When Cd4Pt in Im-3m, cubic is calculated with r2SCAN, the ΔH_f is -0.26 eV atom⁻¹.
When delafossite CuSmO2 is calculated with r2SCAN, the ΔH_f is -2.50 eV atom⁻¹.
We ran r2SCAN on GeSi2 in Imma, orthorhombic and found that its ΔH_f is 0.01 eV atom⁻¹.
When VTaO5 in Cmcm, orthorhombic is calculated with r2SCAN, the ΔH_f is -2.83 eV atom⁻¹.
When CoPdPt in R-3m is calculated with r2SCAN, the ΔH_f is -0.06 eV atom⁻¹.
We ran r2SCAN on BeAg24Sr7F48 in Cm, monoclinic and found that its ΔH_f is -2.05 eV atom⁻¹.
When Nb2Se3 in P63/mmc is calculated with r2SCAN+rVV10, the ΔH_f is -1.02 eV atom⁻¹.
We ran r2SCAN on Cu2LiPS4 in Pmn21, orthorhombic and found that its ΔH_f is -0.50 eV atom⁻¹.
We ran r2SCAN+rVV10 on Be3HgSe4 in I-42m, tetragonal and found that its ΔH_f is -0.72 eV atom⁻¹.
We ran B3LYP on Zn8Be8Ge15RuN32 in P-4, tetragonal and found that its ΔH_f is -0.33 eV atom⁻¹.
We ran r2SCAN on CsRbSi4O9 in P63 and found that its ΔH_f is -2.84 eV atom⁻¹.
When Ni3MgN in Pm-3m, cubic is calculated with r2SCAN, the ΔH_f is -0.20 eV atom⁻¹.
When Tc3ReO in P-3m1, trigonal is calculated with r2SCAN, the ΔH_f is -0.49 eV atom⁻¹.
We ran r2SCAN on Rh8Lu6O21 in C2/c, monoclinic and found that its ΔH_f is -2.11 eV atom⁻¹.
When HfSc7La8O24 in P-1, triclinic is calculated with r2SCAN, the ΔH_f is -3.79 eV atom⁻¹.
When Li3LaGdNb19O32 in P1 is calculated with r2SCAN, the ΔH_f is -2.55 eV atom⁻¹.
When WMg3N4 in Pmc21, orthorhombic is calculated with r2SCAN+rVV10, the ΔH_f is -1.08 eV atom⁻¹.
We ran r2SCAN on RuCa4O6 in R-3c, rhombohedral and found that its ΔH_f is -2.68 eV atom⁻¹.
When Al2MnO5 in Cc, monoclinic is calculated with r2SCAN, the ΔH_f is -2.79 eV atom⁻¹.
We ran optB88-vdW on CuCaSrO2I2 in P4nc, tetragonal and found that its ΔH_f is -1.91 eV atom⁻¹.
When Au2LaSi2 in I4/mmm, tetragonal is calculated with r2SCAN, the ΔH_f is -0.69 eV atom⁻¹.
When Ca6KCsSi2As2 in P2/m, monoclinic is calculated with r2SCAN, the ΔH_f is -0.75 eV atom⁻¹.
We ran r2SCAN on Ta3Y2NdO12 in C2/c, monoclinic and found that its ΔH_f is -3.54 eV atom⁻¹.
We ran HSE06 on Ag8Mn7ThF48 in P-1 and found that its ΔH_f is -2.09 eV atom⁻¹.
We ran r2SCAN+rVV10 on Sr3P2H4 in Pna21, orthorhombic and found that its ΔH_f is -0.80 eV atom⁻¹.
We ran r2SCAN on LiC5 in Cmmm, orthorhombic and found that its ΔH_f is -0.02 eV atom⁻¹.
When Ag5Mg3 in P-4m2, tetragonal is calculated with r2SCAN, the ΔH_f is -0.15 eV atom⁻¹.
When Hg14Ag8GdLiB8Se32 in P-4, tetragonal is calculated with r2SCAN+rVV10, the ΔH_f is -0.25 eV atom⁻¹.
When Nb3Ta2O11Cl2 in Amm2, orthorhombic is calculated with r2SCAN+D4, the ΔH_f is -2.78 eV atom⁻¹.
When Ba4LiNa3Te4F4 in P-42m, tetragonal is calculated with r2SCAN+rVV10, the ΔH_f is -2.54 eV atom⁻¹.
We ran HSEsol on Mo8PbBa23O48 in P-1, triclinic and found that its ΔH_f is -2.62 eV atom⁻¹.
When TiTmO3Cl in C2/m, monoclinic is calculated with r2SCAN, the ΔH_f is -3.44 eV atom⁻¹.